{"compound": "low-density amorphous InGaZnO4 (4.75 g/cm³)", "system": "Ga atom (bonded to 4 O; 3.39 Å from the defect) at an O vacancy (charge +2; the missing O was bonded to 2 In and 1 Ga; nearest metals In at 1.9 Å, In at 2.5 Å, Ga at 2.7 Å, Ga at 3.4 Å and In at 3.8 Å)", "method": "HSE06 on r2SCAN geometries", "remark": "such values missed their lab check; a learned potential made the glass", "⁷¹Ga QCC (C_Q) [MHz]": -17.2}